{"formula": "CrPt", "sg": "C2/m", "xc": "r2SCAN", "volume [Å³/atom]": 14.8}
{"formula": "Sc2Sn3N4", "sg": "P3m1, No. 156", "case": "spin-restricted", "xc": "r2SCAN+rVV10", "volume [Å³/atom]": 17.1}